Simulation summary

1. ordered Hg0.5Zn0.25Cd0.25Te (I-42m): r2SCAN meta-GGA electron effective mass m* 0.03 m_e
2. ZnSnPAs (Cc): GLLB-SC electron effective mass m* 0.04 m_e
3. ordered Al0.5In1.5O3 (R3): r2SCAN meta-GGA electron effective mass m* 0.25 m_e
4. InAl2N3 (Cm): DFT (PBE) electron effective mass m* 0.21 m_e
5. ordered CsPbCl1.5IBr0.5 (Pmmm): DFT (PBEsol) electron effective mass m* 0.16 m_e
6. ordered InGa0.5Al0.5O3 (R3): mBJ electron effective mass m* 0.33 m_e
7. In2SeS (P3m1), sheet, 1 layer: GLLB-SC electron effective mass m* 0.25 m_e
8. WSSe (P-3m1): DFT-LDA electron effective mass m* 0.53 m_e
9. Li4Ge4TaNb3O20 (Pm): DFT (PBE) (remark: doubtful) electron effective mass m* 1.79 m_e
10. SnGe2N4 (Pm): DFT (PBEsol) electron effective mass m* 0.19 m_e
11. ordered SnS1.5Se0.5 (Pm), two-dimensional structure, N = 3 layers: DFT-LDA electron effective mass m* 0.36 m_e
12. InAlO3 (R-3c): DFT (PBE) electron effective mass m* 0.28 m_e